{"formula": "Ti5Nb3N8", "sg": "P-1", "case": "vanadium-for-Nb substitution (site 1 of 2), 1 in 6", "xc": "DFT-HSE06", "remark": "doubtful: the cell isn't fully relaxed", "density of states within about 0.4 eV of the Fermi level [states/eV per atom]": 0.318, "spin polarisation near the Fermi level [%]": -0.89, "net spin moment of the cell [μB]": 1.455, "largest spin moment on one atom [μB]": 1.857}
{"formula": "wolframite-type ScTaO4", "sg": "P2/c", "case": "As-for-Sc substitution, 1 in 4", "xc": "DFT-r2SCAN", "lattice constant a [Å]": 4.840, "lattice constant b [Å]": 5.664, "lattice constant c [Å]": 5.160, "mean distance from the doped site to its 6 nearest neighbours [Å]": 2.149, "change in volume per atom [%]": 1.136}
{"formula": "hexagonal perovskite Ba5Nb4O15", "case": "Co-for-Nb substitution (3-fold site), 1 in 4", "xc": "DFT-HSE06", "computed gap between filled and empty levels [eV]": 0.309, "net spin moment of the cell [μB]": 2, "largest spin moment on one atom [μB]": 1.264}
{"formula": "ordered SrS0.25Se0.75", "sg": "P2/c", "case": "neutral S monovacancy, 32-atom cell", "xc": "DFT-r2SCAN", "mean outward shift of the defect site's first shell of neighbours [Å]": 0.019, "largest shift of a host atom [Å]": 0.022}
{"formula": "AuInSn", "sg": "P4_2/mmc", "case": "Ge-for-Sn substitution, 25% Ge", "xc": "v2-sregTM", "density of states within about 0.4 eV of the Fermi level [states/eV per atom]": 0.363}
{"formula": "stannite-type Cu2HgSnS4", "case": "Ti-for-Sn substitution, 1 in 4", "xc": "DFT-PBEsol", "substitution energy [eV]": -2.18}
{"formula": "In3Ga2As4Sb", "sg": "R3m", "case": "Hg substituting for Ga (site 2 of 2), 1 in 8", "xc": "SCAN+rVV10", "remark": "doubtful: it includes the strain energy of another functional's geometry", "substitution energy [eV]": 0.93}
{"formula": "L12 PtCu3", "case": "Hf-for-Pt substitution, 1 in 8", "xc": "DFT-r2SCAN", "density of states within about 0.4 eV of the Fermi level [states/eV per atom]": 0.382}
{"formula": "Ag5BiTe6", "sg": "C2/m", "case": "neutral Te on the Ag site (site 1 of 3), 36-atom cell", "xc": "DFT-r2SCAN", "density of states within about 0.4 eV of the Fermi level [states/eV per atom]": 0.492}
{"formula": "CdHgZnTe3", "sg": "P3m1", "case": "Ga substituting for Zn (site 2 of 2), 1 in 8", "xc": "DFT-r2SCAN", "remark": "doubtful: the moment doesn't fit the electron count, so bands are partly filled on this k-mesh", "net spin moment of the cell [μB]": 0.556, "largest spin moment on one atom [μB]": 0.131}
{"formula": "CdGeTeO6", "sg": "P312", "case": "neutral O monovacancy, 27-atom cell", "xc": "DFT-HSE06", "mean outward shift of the defect site's first shell of neighbours [Å]": 0.049, "largest shift of a host atom [Å]": 0.378}
{"formula": "ordered NbAs0.125P0.875", "sg": "Amm2", "case": "Pb-for-P substitution (site 4 of 5), 1 in 14", "xc": "DFT-r2SCAN", "lattice constant a [Å]": 3.400, "lattice constant b [Å]": 6.748, "lattice constant c [Å]": 23.10, "mean distance from the doped site to its 6 nearest neighbours [Å]": 2.715, "change in volume per atom [%]": 2.464}
{"formula": "ordered In0.8Ga0.2P0.8As0.2", "sg": "Imm2", "case": "(010) facet, 6.2 Å film", "xc": "AM05", "remark": "doubtful: it includes the strain energy of another functional's geometry", "surface energy [J/m²]": 0.66}
{"formula": "Ba2PtPd", "sg": "P2_1/m", "case": "(100) facet, 5.7 Å film", "xc": "TM", "work function [eV]": 1.90}
{"formula": "La2PoTe", "sg": "P4/mmm", "xc": "DFT (LDA)", "computed band gap [eV]": 0.00}
{"formula": "HfSn3S2Se6", "sg": "P2/m", "case": "Te-for-S substitution, 1 in 4", "xc": "MS-B86bl", "remark": "doubtful: it includes the strain energy of another functional's geometry", "substitution energy [eV]": 0.46}